Calculated properties

Y3GaO (space group Pm-3m, cubic) / PBEsol / heat of formation -1.51 eV atom⁻¹